First-principles data

crystal	symmetry	theory	remark	result
GaMn6Pb5Zr	P-6m2	SevenNet-l3i5 (machine-learned potential)	not the ground state	V/N 19 Å³/atom
Pd3Zr	Pm-3m	PET-OMAD-S (machine-learned potential)	-	bulk modulus K 178 GPa